Nb(CH<sub>3</sub>)<sub>3</sub>Cl<sub>2</sub>(ads) on NbSi<sub>2</sub>(10-12) with Si termination and a precoverage of 13.7 Si/nm², cell cross-section 1.53 nm^2 by rev-vdW-DF2 (remark: an adsorbed state may be short-lived; a ligand has nearly left the adsorbed molecule; the layer has a lower arrangement that the search missed) -> shortest Nb–Si bond length between adsorbate and surface 2.72 Å, shortest Cl–Si bond length between adsorbate and surface 2.26 Å, d<sub>max</sub>(Nb-C) within the adsorbate 2.18 Å, d<sub>max</sub>(Nb-Cl) within the adsorbate 2.82 Å